DFT results

Calculations on C13H16N4O7 in P-1 with r2SCAN with spin–orbit coupling yield a valence spin splitting of 0.00 meV, a valence spin splitting coefficient α of 0.00 eV Å, a conduction spin splitting of 0.00 meV and a conduction spin splitting coefficient α of 0.00 eV Å.
Calculations on Cs₂MgCd₂Se₄ in No. 12 with r2SCAN with spin–orbit coupling yield a valence spin splitting of 0.00 meV, a valence spin splitting coefficient α of 0.00 eV Å, a conduction spin splitting of 0.00 meV and a conduction spin splitting coefficient α of 0.00 eV Å.
With r2SCAN with spin–orbit coupling, we obtain for tellurium(IV) oxide in No. 5 a valence spin splitting of 0.00 meV, a valence spin splitting coefficient α of 0.11 eV Å and a conduction spin splitting of 140 meV.
With r2SCAN with spin–orbit coupling, we obtain for ZrHSI in No. 160 a valence spin splitting of 62 meV and a conduction spin splitting of 9 meV.
Calculations on MgAl₂Si₆O₁₆ in No. 1 with r2SCAN with spin–orbit coupling yield a valence spin splitting of 0.00 meV and a conduction spin splitting of 0.00 meV.
With r2SCAN with spin–orbit coupling, we obtain for thortveitite-type zinc pyrovanadate a valence spin splitting of 0.00 meV, a valence spin splitting coefficient α of 0.00 eV Å, a conduction spin splitting of 0.00 meV and a conduction spin splitting coefficient α of 0.00 eV Å.
Calculations on CsGaSiO₄ in No. 173 with r2SCAN with spin–orbit coupling yield a valence spin splitting of 16 meV and a conduction spin splitting of 0.00 meV.
Calculations on BaRh₂O₄ in No. 59 with r2SCAN with spin–orbit coupling yield a valence spin splitting of 0.00 meV, a valence spin splitting coefficient α of 0.00 eV Å, a conduction spin splitting of 0.00 meV and a conduction spin splitting coefficient α of 0.00 eV Å.
With r2SCAN with spin–orbit coupling, we obtain for K3La2ScSe6 in C2/m a valence spin splitting of 0.00 meV, a valence spin splitting coefficient α of 0.00 eV Å, a conduction spin splitting of 0.00 meV and a conduction spin splitting coefficient α of 0.00 eV Å.
With r2SCAN with spin–orbit coupling, we obtain for Na₂Sn(BO₃)₂ in No. 148 a valence spin splitting of 0.00 meV, a valence spin splitting coefficient α of 0.00 eV Å, a conduction spin splitting of 0.00 meV and a conduction spin splitting coefficient α of 0.00 eV Å.
Calculations on Zn₂CoAsO₆ in No. 15 with r2SCAN with spin–orbit coupling yield a valence spin splitting of 0.00 meV, a valence spin splitting coefficient α of 0.00 eV Å, a conduction spin splitting of 0.00 meV and a conduction spin splitting coefficient α of 0.00 eV Å.
With r2SCAN with spin–orbit coupling, we obtain for Cs₂Ga₂O(BO₃)₂ in No. 14 a valence spin splitting of 0.00 meV, a valence spin splitting coefficient α of 0.00 eV Å, a conduction spin splitting of 0.00 meV and a conduction spin splitting coefficient α of 0.00 eV Å.
With r2SCAN with spin–orbit coupling, we obtain for C₅H₁₄Cl₂N₂O₃Pt in No. 2 a valence spin splitting of 0.00 meV, a valence spin splitting coefficient α of 0.00 eV Å, a conduction spin splitting of 0.00 meV and a conduction spin splitting coefficient α of 0.00 eV Å.
With r2SCAN with spin–orbit coupling, we obtain for C4H6HgN8 in I41/a a valence spin splitting of 0.00 meV, a valence spin splitting coefficient α of 0.00 eV Å, a conduction spin splitting of 0.00 meV and a conduction spin splitting coefficient α of 0.00 eV Å.
With r2SCAN with spin–orbit coupling, we obtain for CsCrUO₆(OH)·H₂O in No. 14 a valence spin splitting of 0.00 meV, a valence spin splitting coefficient α of 0.00 eV Å, a conduction spin splitting of 0.00 meV and a conduction spin splitting coefficient α of 0.00 eV Å.
With r2SCAN with spin–orbit coupling, we obtain for ScVIr2Sb2 in Pmn21 a valence spin splitting of 0.00 meV, a valence spin splitting coefficient α of 0.10 eV Å and a conduction spin splitting of 7 meV.
Calculations on CaSiCl in No. 166 with r2SCAN with spin–orbit coupling yield a valence spin splitting of 0.00 meV, a valence spin splitting coefficient α of 0.00 eV Å, a conduction spin splitting of 0.00 meV and a conduction spin splitting coefficient α of 0.00 eV Å.
With r2SCAN with spin–orbit coupling, we obtain for C₁₀H₁₄N₂O₂S in No. 2 a valence spin splitting of 0.00 meV, a valence spin splitting coefficient α of 0.00 eV Å, a conduction spin splitting of 0.00 meV and a conduction spin splitting coefficient α of 0.00 eV Å.
With r2SCAN with spin–orbit coupling, we obtain for KScP2S6 in Fdd2 a valence spin splitting of 6 meV and a conduction spin splitting of 5 meV.
Calculations on Fr₂PtPo₂ in No. 71 with r2SCAN with spin–orbit coupling yield a valence spin splitting of 0.00 meV, a valence spin splitting coefficient α of 0.00 eV Å, a conduction spin splitting of 0.00 meV and a conduction spin splitting coefficient α of 0.00 eV Å.
Calculations on lanthanum sesquiselenide in No. 62 with r2SCAN with spin–orbit coupling yield a valence spin splitting of 0.00 meV, a valence spin splitting coefficient α of 0.00 eV Å, a conduction spin splitting of 0.00 meV and a conduction spin splitting coefficient α of 0.00 eV Å.
Calculations on ZnC₆H₂O₄N₂·2H₂O in No. 2 with r2SCAN with spin–orbit coupling yield a valence spin splitting of 0.00 meV, a valence spin splitting coefficient α of 0.00 eV Å, a conduction spin splitting of 0.00 meV and a conduction spin splitting coefficient α of 0.00 eV Å.
Calculations on Hg3SiSe2F6 in P-3m1 with r2SCAN with spin–orbit coupling yield a valence spin splitting of 0.00 meV, a valence spin splitting coefficient α of 0.00 eV Å, a conduction spin splitting of 0.00 meV and a conduction spin splitting coefficient α of 0.00 eV Å.
Calculations on Ca₂Zr₇O₁₆ in No. 148 with r2SCAN with spin–orbit coupling yield a valence spin splitting of 0.00 meV, a valence spin splitting coefficient α of 0.00 eV Å, a conduction spin splitting of 0.00 meV and a conduction spin splitting coefficient α of 0.00 eV Å.
Calculations on KAgBaCl₄ in No. 11 with r2SCAN with spin–orbit coupling yield a valence spin splitting of 0.00 meV, a valence spin splitting coefficient α of 0.00 eV Å, a conduction spin splitting of 0.00 meV and a conduction spin splitting coefficient α of 0.00 eV Å.
With r2SCAN with spin–orbit coupling, we obtain for LiAtO₃ in No. 173 a valence spin splitting of 56 meV, a valence spin splitting coefficient α of 0.22 eV Å, a conduction spin splitting of 160 meV and a conduction spin splitting coefficient α of 1.2 eV Å.
Calculations on cesium nitridotrioxoosmate(VIII) in No. 62 with r2SCAN with spin–orbit coupling yield a valence spin splitting of 0.00 meV, a valence spin splitting coefficient α of 0.00 eV Å, a conduction spin splitting of 0.00 meV and a conduction spin splitting coefficient α of 0.00 eV Å.
Calculations on NH4H2PO2 in Cmme with r2SCAN with spin–orbit coupling yield a valence spin splitting of 0.00 meV, a valence spin splitting coefficient α of 0.00 eV Å, a conduction spin splitting of 0.00 meV and a conduction spin splitting coefficient α of 0.00 eV Å.
Calculations on zeta-vanadia with r2SCAN with spin–orbit coupling yield a valence spin splitting of 0.00 meV, a valence spin splitting coefficient α of 0.00 eV Å, a conduction spin splitting of 0.00 meV and a conduction spin splitting coefficient α of 0.00 eV Å.
With r2SCAN with spin–orbit coupling, we obtain for CsPbSeF in No. 166 a valence spin splitting of 0.00 meV, a valence spin splitting coefficient α of 0.00 eV Å, a conduction spin splitting of 0.00 meV and a conduction spin splitting coefficient α of 0.00 eV Å.
With r2SCAN with spin–orbit coupling, we obtain for SrHfTeO₆ in No. 163 a valence spin splitting of 0.00 meV, a valence spin splitting coefficient α of 0.00 eV Å, a conduction spin splitting of 0.00 meV and a conduction spin splitting coefficient α of 0.00 eV Å.
With r2SCAN with spin–orbit coupling, we obtain for PbTe in Cm a valence spin splitting of 170 meV and a conduction spin splitting of 560 meV.